DFT results

Compound, Space group, Case, Functional, Remark, Result
monoclinic HfO2, P21/c, "Ca on Hf's site next to Ta on Hf's site, charge -2, spin 1/2, about C1 symmetry, nucleus: O with 1 Ta at 2.04 Å and 2 Hf at 2.06 to 2.12 Å, 2.04 Å from the atom with the most spin", DD-PBE0 on HSE06 geometries, -, isotropic ¹⁷O hyperfine coupling a 3.34 MHz; axial ¹⁷O hyperfine coupling b (A∥ = a + 2b) -3.37 MHz; net spin on the atom (in its Voronoi cell) 0.039 electrons
monoclinic zirconium dioxide, "P21/c, no. 14", "substitutional Ta on the Zr site neighboring substitutional Ga on the Zr site, charge +1, spin 1/2, about C1 symmetry, nucleus: O with 1 Ga at 1.91 Å and 2 Zr at 2.04 to 2.15 Å, 2.74 Å from the atom with the most spin", DD-PBE0 on HSE06 geometries, "a lower, rearranged state exists", isotropic ¹⁷O hyperfine coupling a -4.09 MHz; axial ¹⁷O hyperfine coupling b (A∥ = a + 2b) -4.62 MHz; quadrupole coupling eQVzz/h of ¹⁷O -2.44 MHz; net spin on the atom (in its Voronoi cell) 0.024 electrons